Compound & System & Theory & Remark & Bader charge on Ar [e] & Maximum displacement d_max of any glass atom [Å] & Deformation energy of the glass [eV] \\
\hline
a-SiO₂ (normal density, bond-switching model) & one Ar atom, at the saddle point of the hop through one cell's limiting aperture, a ring window of 7 Si and 7 O atoms, centered 2.33 Å from the closest atom of the undeformed glass, nearest contact Ar–O 2.62 Å & r2SCAN+rVV10 & the glass is a bond-switching model & -0.01 & 0.36 & 0.32 \\